Simulation summary

Task: estimate the r²SCAN+rVV10 result for K3Pu2Cl8 (Cmmm).
Answer: magnetisation 0.37 T and spin polarisation at Fermi level 100 %